First-principles data

Crystal & System & Theory & Remark & log10(net TOF / s⁻¹) at 150 °C, without competing reactions & log10(net TOF / s⁻¹) at 250 °C, without competing reactions & log10(net TOF / s⁻¹) at 350 °C, without competing reactions \\
\hline
amorphous HfO2 with 6.7 OH per nm² & reaction O-H* + HfCl4 → O-HfCl3* + HCl at a full inhibitor layer of 1,2-ethanedithiol (bound by ethanedithiol + OH* → C2H5S2* + H2O; 3.3 per nm²), 1.19 nm² cell, gas at 10 Pa & transition-state theory on rev-vdW-DF2//r2SCAN+rVV10 & not checked against measurements; an unconfirmed saddle; one patch of a glass that a learned potential made; the separated products may be too high; with estimated vibrations & -4.1 & -3.5 & -3.2 \\
TiN (100), bare & reaction [C4H9S]* + ZrCp(NMe2)3 → NMe2* + [C4H9S]Zr(C5H5)(NMe2)2 (ZrCp(NMe2)3 = (cyclopentadienyl)tris(dimethylamido)zirconium) at a full inhibitor layer of butanethiol (bound by BuSH → C4H9S* + ½ H2; 5.6 per nm²), less one molecule per cell,, 1.78 nm² periodic slab, gas held at 10 Pa & transition-state theory on optB88-vdW//r2SCAN+rVV10 & not checked against measurements; from a constrained structure, not a true saddle; its electronic state is in doubt; the final products' energy is unknown; the reference layer relaxed to a lower form; with estimated vibrations & -55.6 & -46.4 & -40.0 \\